First-principles data

solution-phase reaction Sn(OH)₃(OIn(OH)₂(H₂O)) + H₃PO₄ = Sn(OH)₃(OP(O)(OH)₂) + In(OH)₃(H₂O) (as written, in water), undissociated solutes at 1 mol L⁻¹ in pure water, no explicit solvent molecules
functional: ωB97M-V/SMD//B3LYP-D4
remark: checked against only a few measurements
Gibbs energy of reaction at 25 °C: -5.4 kJ/mol
electronic energy of reaction: 5.8 kJ/mol

low-density a-InGaZnO₄ model with ρ = 5.24 g·cm⁻³, O atom (neighbours Zn at 1.97 Å (which has 4 O), Zn at 1.99 Å (4 O), In at 2.15 Å (4 O), In at 2.20 Å (6 O); 2.56 Å from the defect) at an O vacancy holding one H (charge +1; as H on metal; the missing O was bonded to 2 In and 1 Zn; nearest metals In at 2.0 Å, In at 2.1 Å, Zn at 2.2 Å, Zn at 3.1 Å and Ga at 3.2 Å)
functional: r2SCAN
remark: not checked against measurements; a learned potential made the glass; without the cell's charged background, about 0.2 eV higher per unit of positive charge; with the core hole its sign may differ
initial-state O 1s binding-energy shift (relative to its element's mean in the defect-free film): 0.32 eV
initial-state O 1s binding-energy shift (relative to the same atom without the defect): 0.63 eV

wurtzite AlN with Zr on 12.5% of the cation sites and compensating vacancies on 4.17% of the cation sites, stress-free, one quasi-random Al40Zr6N48 cell
functional: LDA
remark: the same calculation in HSE06 missed its lab check
theoretical band gap (counting any defect levels): 2.36 eV

[LaF₃(H₂O)₅](aq), distorted dodecahedral, singlet
functional: ωB97M-V/SMD//B3LYP-D4 with no outer waters
HOMO energy: -11.543 eV
LUMO energy (may be a diffuse state): 0.410 eV
continuum solvation energy: -264.8 kJ/mol
dipole moment: 16.43 D

Al1 Ir1 (Pm-3m), freestanding 1.12-nm-thick (111)-oriented thin film, conduction along [1-21] at 300 K, 13 layers of atoms, each face ending in aluminum
functional: PBEsol on rescaled r2SCAN geometries
remark: not checked against measurements
ballistic conductance per width: 7.56 G₀/nm
ballistic conductance per cross-sectional area: 0.522 ×10¹⁵ S/m²
ratio to the bulk's ballistic conductance per area: 1.60
ratio to the bulk's conductivity (at the same constant relaxation time): 1.23

OSG network (SiCOH) of composition Si₂₂C₂₂O₃₃H₆₆ with as many CH3 groups as silicon atoms, reaction Si-CH3 + H2 → Si-H + CH4 of one molecule with one Si-CH3 bond, transition-state geometry for breaking one typical 1.85 Å bond joining the target Si (neighbors: 3 O, 1 C) to the leaving C (neighbors: 3 H, 1 Si, angles to this bond 110°, 111° and 112°)
functional: r2SCAN+rVV10
remark: the glass is a bond-switching model; other bonds change too
Bader charge of the attacked Si: 3.18 e
Bader charge of the leaving C: -0.54 e
Bader charge of the molecule's attacking H: -0.51 e
Bader charge of the transferred H: 0.11 e

wurtzite GaN (P6₃mc), interstitial O atom, charge state +1, 1 unpaired electron, free-carrier scattering neglected, defect concentration 1×10²⁰ cm⁻³, directionally averaged
functional: HSE06 (partly with r2SCAN force constants) + T-matrix and Boltzmann transport
remark: the same calculation in r2SCAN missed its lab check on dopants that give free carriers; the defect's scattering is probably a little low; leaves out scattering by the defect's spin or reorientation; from a small supercell, whose images affect the defect strongly
reduction of the lattice thermal conductivity at 300 K: 41 %
added thermal resistivity at 300 K: 2.9 m K/kW

Al (Fm-3m), hydrostatic pressure fixed at 4 GPa
functional: PBEsol
lattice constant a: 3.958 Å
experiment: Al (fcc, Fm-3m) at ambient pressure: a = 4.05 Å (298 K, X-ray diffraction)

the reaction Ru(C6H6)(chd)* → Ru(cyclo[CCHCHCHCHCH])(chd)* + H* on Ru(0001) precovered with 1.3 C6H6 per nm², 1.59 nm² cell, chd: 1,3-cyclohexadiene
functional: harmonic transition-state theory on optB88-vdW//rev-vdW-DF2
remark: the same calculation in rev-vdW-DF2 missed its lab check on clean surfaces' barriers; the barrier may be too high, as the path starts above the reactants' lowest state; any barrier to entering the layer is left out
log10 of the reaction probability per collision from the gas (300 °C, if the layer doesn't block it): 0.0

one Se atom on suspended graphene with a hexagonal hexavacancy whose 6 edge carbons are substituted with N
functional: HSE06-D3(BJ) on r2SCAN+rVV10 geometries
remark: barely checked against measurements
binding energy (at its deepest site, against the free atom, positive if bound): 1.48 eV

isolated neutral Ne–Nb atom pair, different orbitals for different spins, lowest state found
functional: scalar-relativistic r2SCAN
expectation value of S² (0.2 Å apart): 0.75
expectation value of S² (0.25 Å apart): 0.75
expectation value of S² (0.3 Å apart): 0.75
expectation value of S² (0.35 Å apart): 0.75
expectation value of S² (0.4 Å apart): 0.75
expectation value of S² (0.45 Å apart): 0.75

gas-phase reaction Si(OMe)4 → Si(OMe)3 + OMe
functional: a collision-limit estimate on ωB97M-V//PBE0-D3(BJ)
remark: not checked against measurements
log10 of an upper bound on the high-pressure rate constant in s⁻¹ (200 °C): -37.7
log10 of an upper bound on the high-pressure rate constant in s⁻¹ (300 °C): -27.7
log10 of an upper bound on the high-pressure rate constant in s⁻¹ (400 °C): -20.7

alpha-quartz SiO₂, Zr–vacancy complex (Zr_Si–V_O), charge 0, atom: Si with 3 O at 1.65 to 1.66 Å, 1.5 Å from the defect
functional: r2SCAN
remark: the vacancy's electrons may be shared out unevenly
Bader charge of Si (ground state): 1.99 e
change in the Bader charge of Si (from the perfect crystal): -1.24 e

amorphous Ga2O3, O atom (bonded to 2 Ga; 2.76 Å from the defect) at an O vacancy holding two H (charge 0; as two H on metals; the missing O was bonded to 4 Ga; nearest metals Ga at 1.8 Å, Ga at 2.1 Å, Ga at 2.2 Å, Ga at 2.3 Å and Ga at 3.2 Å)
functional: r2SCAN
remark: such values missed their lab check; a learned potential made the glass
quadrupole coupling C_Q of ¹⁷O: -5.90 MHz
field-gradient asymmetry η: 0.55

gas-phase reaction Lu(OiPr)3 → Lu(OiPr)2 + OiPr
functional: PBE0-D3(BJ)
Lu-O distance to the leaving ligand in the reactant: 1.991 Å
total Wiberg-Mayer bond order to the leaving ligand: 0.92
relaxed force constant of the bond that breaks: 317 N/m
Bader charge on the leaving ligand in the reactant: -0.74 e
electronic dissociation energy to unrelaxed fragments: 446 kJ/mol

wurtzite GaN with Ca on 16.7% of the cation sites and Ti on 16.7% of the cation sites, (0001) film at +2% biaxial strain, one quasi-random Ga32Ca8Ti8N48 cell, single domain
functional: LDA
remark: not checked against measurements
elastic constant C11: 246 GPa
elastic constant C12: 116 GPa
elastic constant C13: 105 GPa
elastic constant C33: 210 GPa
elastic constant C44: 74 GPa